First-principles data

1. rutile SnO2 (P4_2/mnm, no. 136), Zn atom occupying a Sn lattice site, in the q = -2 charge state: PBEsol (partly with r2SCAN force constants) + T-matrix (remark: not checked against measurements; the defect's scattering is probably a little low; a charged defect's resonance can depend on the cell's size; the change in the bonds probably reaches beyond the atoms calculated) f_res,min from the phonon scattering phase shifts, sharp or broad resonance 5.9 THz
2. HfO2(-111) (monoclinic, fluorinated, 18.3 F/nm²), one impact of a neutral 25 eV Ne atom, incident along the surface normal, on a trajectory passing 1.14 Å from the F atom 1.0 Å above the top and 1.30 Å from the Hf atom 0.5 Å below the top, substrate at 0 K: r2SCAN molecular dynamics (remark: one trajectory, not a mean) max. recoil energy (target F atoms) 5.14 eV
3. amorphous oxide of In and Ga in the atomic ratio 2:1, O atom (bonded to 4 In at 2.15 to 2.58 Å), melt-quench model no. 6, without defects: r2SCAN with semicore states (remark: such values missed their lab check; a learned potential made the glass) C_Q(¹⁷O) 3.63 MHz
4. α-cristobalite SiO2(101) (Si-H density 4.9 nm⁻²), O atom (bonded to O and Si of the surface) of adsorbed atomic O, at a coverage of 0.61/nm²: r2SCAN on r2SCAN+rVV10 geometries (remark: at best metastable, as a reacted form is lower; a bond of the surface opens; less sure, as electrons probably drifted into a level that the hole pulls down) atoms-in-molecules (AIM) charge on O with the core vacancy present and its charge counted -0.46 e, extra electrons in the adsorbate's Bader volumes with the core hole relative to the ground state (overestimate of charge transfer) 0.64
5. diamond cubic Si (Fd-3m, no. 227), Bi-vacancy complex (V_{Si}–Bi_{Si}), charge -1, spin 1, about C3v symmetry, nucleus: Si with 3 Si at 2.34 to 2.36 Å, with the most spin, mean of 3 alike: PBEsol on HSE06 geometries (remark: the isotropic part lacks core polarization) ²⁹Si isotropic hf coupling (Axx + Ayy + Azz)/3 -139 MHz, A_dip(²⁹Si) (A∥ = A_iso + 2A_dip) -13.8 MHz
6. cyclo[C(CH2CH3)CH2CH2CH2CH] adsorbed on Ir(100): rev-vdW-DF2 (remark: this method missed its lab check) chemisorption or physisorption energy (negative if bound) -1.82 eV, ΔE_form (ref. CH4(g) and H2(g)) 4.06 eV
7. zinc-blende GaP (F-43m), Mg on Ga's site next to a vacancy of Ga, charge -2, atom: P with 2 Ga at 2.40 to 2.41 Å, 1 P at 2.42 Å and 1 Mg at 2.69 Å, 1.8 Å from the defect: HSE06 ΔSCF on r2SCAN geometries (remark: such values missed their lab check, which had only other elements; one k-point can split like atoms by about 0.3 eV) binding-energy shift of the P 2p photoemission peak from its position in the defect-free material -0.26 eV
8. gas-phase dissociative ionization e⁻ + GeH3(NMe2) → GeH3 + NMe2⁺ (rearranged) + 2 e⁻: CCSD(T)//ωB97X-D3(BJ) (remark: not checked against measurements) reaction threshold energy from thermochemistry at 0 K 8.82 eV